D019 SnMn₃, (101̄0) facet
functional: r²SCAN
surface energy: 1.04 J/m²